PBEsol predicts that β-magnesium arsenide has a hole mass (harmonic mean over directions) of 0.165 m_e, a shear modulus (Hill average) of 25.90 GPa, a Young's modulus (Hill average) of 67.46 GPa, an elastic constant C11 of 101.8 GPa and an elastic constant C12 of 48.55 GPa.
PBE gives Ge2PtZn [P-3m1, no. 164] a volume of 19 Å³/atom.